When Fe2Si (P-3m1) is calculated with DFT-PBEsol, the ρ_a(300 K) is 17 μΩ cm and the ρ_c(300 K) is 390 μΩ cm. When Al2TiBr8 (Pnnm) is calculated with r2SCAN+U+rVV10, the highest lattice vibrational frequency is 460 1/cm, the average phonon frequency is 156 1/cm, the equivalent Debye temperature for the first phonon frequency moment is 299 K, the largest phonon band gap is 106 1/cm, the zero-point vibrational energy is 29.0 meV atom⁻¹ and the isochoric specific heat capacity (298 K) is 0.345 J/(g K). We ran r2SCAN + SOC on conduction-band electrons in CuGaSeS (I2_12_12_1) and found that its Seebeck coefficient S at room temperature and doping concentration 1e+18 cm⁻³ is -237 uV/K, its Seebeck coefficient S at room temperature and doping concentration 1e+19 cm⁻³ is -86 uV/K and its Seebeck coefficient S at room temperature and doping concentration 1e+20 cm⁻³ is -25 uV/K. When Sr6ZrO8 (Fm-3m) is calculated with DFT-r2SCAN, the clamped-ion dielectric permittivity ε(∞) is 3.39, the phonon contribution to the static permittivity is 10.3, the refractive index is 1.84, the optical anisotropy Δn is 0.000, the reflectance in the transparent region below the gap is 0.088 and the electronic dipole polarizability is 27.6 Å³ per formula unit.